Calculated properties

rhombohedral ordered Sn₀.₂Si₀.₈C in No. 160, pressure: 12 GPa
functional: DFT (PBE)
volume change: -5.530 %

orthorhombic ordered Ba₀.₅Ca₀.₅HfO₃ in No. 25
functional: DFT (PBEsol)
remark: doubtful
mh* (harmonic average over directions): 1.296 m₀

trigonal Ga₂AlSb₃ in No. 156, (10-10) in-plane biaxial strain of -1%
functional: r2SCAN meta-GGA
volume: 28.6 Å³/atom

L10 FePd
functional: DFT (PBEsol)
formation energy from the elements: -0.03 eV/atom